Calculated properties

PBEsol gives AlIn2P2As (I-4m2) an effective mass of electrons of 0.08 m0.

r2SCAN gives cubic BAs (F-43m) (at 6 GPa) an effective mass of electrons of 0.28 m0.

PBE gives Ga2AlN3 (I-4m2) an effective mass of electrons of 0.19 m0.

SCAN gives KZnP (P-6m2) an effective mass of electrons of 0.53 m0.

PBEsol predicts that InGaAlP3 (P3m1) (under uniaxial strain of +1.6% in the [0001] direction) has an effective mass of electrons of 0.11 m0.

WC gives wurtzite BP (P63mc) (at 2 GPa) an effective mass of electrons of 0.34 m0. In experiments on BP (zincblende, F-43m) at ambient pressure, the electron mass is 0.67 m_e (300 K).

LDA gives LiBaAs (P-6m2) (at 1.5 GPa) an effective mass of electrons of 0.12 m0.

PBEsol gives K3NaI4 (Pm-3m) an effective mass of electrons of 0.33 m0.

GLLB-SC predicts that rutile SnO2 (P42/mnm) (at 8 GPa) has an effective mass of electrons of 0.26 m0. Experimentally, SnO2 (P42/mnm) at ambient pressure has an electron mass of 0.3 m_e (density-of-states).

r2SCAN gives LaPS4 (I-4) an effective mass of electrons of 0.47 m0.

PBEsol predicts that InAlO3 (R3m) (under biaxial strain of +1.2% in the (0001) plane) has an effective mass of electrons of 0.26 m0.

r2SCAN gives NaNCO (R3m) (under biaxial strain of +1.5% in the (0001) plane) an effective mass of electrons of 0.63 m0.

PBEsol gives Ga4PAs3 (P-43m) an effective mass of electrons of 0.05 m0. Measurements on GaP0.25As0.75 (alloy, F-43m) find an electron mass of 0.15 m_e (5.7e+18 carriers per cm³, 300 K, n-type, reflectivity and Faraday rotation).

r2SCAN gives O3-NaScO2 an effective mass of electrons of 1.16 m0.

TASK gives Al3P2Sb (I-4m2) (remark: doubtful) an effective mass of electrons of 0.34 m0.

PW91 gives defect chalcopyrite HgAl2S4 an effective mass of electrons of 0.26 m0.

LDA predicts that cubic CdF2 has an effective mass of electrons of 0.37 m0. Experimentally, it has an electron mass of 0.4 m_e.

WC predicts that Na3As-type Li3P (under biaxial strain of +1% in the (11-20) plane) has an effective mass of electrons of 0.29 m0.

PBEsol predicts that antifluorite Rb2Se (Fm-3m) (under biaxial strain of +1.2% in the (001) plane) has an effective mass of electrons of 0.31 m0.

PBEsol+D3(BJ) gives AlB2N3 (I-4m2) an effective mass of electrons of 0.43 m0.

LDA gives wolframite InTaO4 (P2/c) an effective mass of electrons of 1.02 m0.

LDA gives Al3PSb2 (I-4m2) an effective mass of electrons of 0.19 m0.

r2SCAN predicts that Rb2PtSi2 (P-3m1) (remark: doubtful: the gap is so narrow that the bands may be inverted) has an effective mass of electrons of 0.19 m0.

PBEsol gives 2H-LiNbS2 (P63/mmc) (at 6 GPa) an effective mass of electrons of 0.49 m0.

PBE gives cubic GaAs (at 4 GPa) an effective mass of electrons of 0.03 m0. Measurements on GaAs (F-43m) at ambient pressure find an electron mass of 0.068 m_e (Γ valley).

PBEsol gives antifluorite Na2O (uniaxial strain ∥ [001]: -3%, transverse dimensions constant) an effective mass of electrons of 0.32 m0.

PBE predicts that rock-salt LiCl (at 2 GPa) has an effective mass of electrons of 0.47 m0.

PBEsol gives Al4SbAs3 (P-43m) an effective mass of electrons of 0.15 m0.

PBE gives PbTiO3 (P4mm) (remark: doubtful: it relaxed to a cell whose proportions differ from the given one's by over 8%) an effective mass of electrons of 1.02 m0.

PBE predicts that MgZnTe2 (P-4m2) (under biaxial strain of +1% in the (001) plane) has an effective mass of electrons of 0.13 m0.

PBEsol gives antifluorite Li2Te (Fm-3m) an effective mass of electrons of 0.35 m0.

LDA predicts that anatase TiO2 (I41/amd) has an effective mass of electrons of 0.52 m0. Experiment gives it an electron mass of 1 m_e (anatase, smallest effective mass, slightly oxygen-deficient).